Simulation summary

## Mg3Cd2Zn3O8 (space group Cm, #8)
WC results
reciprocal of the direction-averaged inverse hole effective mass: 0.796 m0

## Hf2CN4 (space group P-3m1, #164), +1% biaxial strain in the (0001) plane
r²SCAN results
reciprocal of the direction-averaged inverse hole effective mass: 1.196 m0
strain energy per atom: 2.416 meV per atom
average in-plane normal stress (+ tensile, − compressive): 3.100 GPa

## C22H12Se4 (space group P-1, #2)
r²SCAN+rVV10 results
reciprocal of the direction-averaged inverse hole effective mass: 2.309 m0

## Ca3Sn2O7 (space group I4/mmm, #139)
vdW-DF-cx results
reciprocal of the direction-averaged inverse hole effective mass: 1.201 m0

## Nb4Ir4Ga2BiSb (space group I-4, #82), +6.75% shear strain between [110] and [001]
r²SCAN results
remark: doubtful
reciprocal of the direction-averaged inverse hole effective mass: 0.560 m0

## CsAu (space group Pm-3m)
GGA-PBEsol results
reciprocal of the direction-averaged inverse hole effective mass: 0.137 m0

## Mg2HgCdTe4 (space group P3m1)
GGA-PBEsol results
reciprocal of the direction-averaged inverse hole effective mass: 0.176 m0
median optical excitation energy: 3.933 eV

## Hf2Zr2S5Se3 (space group Pm, #6), +4.5% shear strain between [100] and [010]
rev-vdW-DF2 results
remark: doubtful: the gap is so narrow that the bands may be inverted
reciprocal of the direction-averaged inverse hole effective mass: 0.259 m0

## Mg2Sn2P3As (space group C2, #5)
PBEsol+D3 results
reciprocal of the direction-averaged inverse hole effective mass: 0.226 m0

## Li2HfBr6 (space group P-31m, #162)
rev-vdW-DF2 results
reciprocal of the direction-averaged inverse hole effective mass: 0.930 m0
VRH shear modulus G: 9.70 GPa
VRH Young's modulus: 24.20 GPa
second-order elastic constant C11: 42.83 GPa
second-order elastic constant C12: 11.53 GPa

## NbReSe4 (space group Pm)
r²SCAN+D3(BJ) results
reciprocal of the direction-averaged inverse hole effective mass: 1.018 m0
VRH shear modulus G: 33.82 GPa
VRH Young's modulus: 82.98 GPa
Voigt-Reuss-Hill Poisson ratio ν_VRH: 0.227

## B3 BeSe, -3% biaxial strain in the (111) plane
TASK results
reciprocal of the direction-averaged inverse hole effective mass: 0.367 m0

## C7H7ClO4 (space group P-1, #2), at 2 GPa
rVV10 results
remark: doubtful: two programs disagree under rVV10
reciprocal of the direction-averaged inverse hole effective mass: 3.316 m0

## CH4N2S (space group P21212)
optB88-vdW results
remark: doubtful
reciprocal of the direction-averaged inverse hole effective mass: 1.855 m0

## CdAlNO (space group Pmc21, #26)
TASK results
reciprocal of the direction-averaged inverse hole effective mass: 1.090 m0

## BaHSeBr (space group P63mc)
GGA-PBEsol results
reciprocal of the direction-averaged inverse hole effective mass: 1.478 m0
second-order elastic constant C11: 24.21 GPa
second-order elastic constant C12: 27.94 GPa
second-order elastic constant C13: 10.21 GPa
second-order elastic constant C33: 13.39 GPa